Calculated properties

Ba2Mn2Al5In (space group I4/mmm, #139) by PET-OMat-S (machine-learned potential) => formation energy -0.18 eV/atom